| Compound | Space group | System | Theory | Calculated E_g after K filling [eV] |
|---|---|---|---|---|
| TiOF2 (titanium oxyfluoride) | P-6m2 | element: K | r2SCAN+U | 0.54 |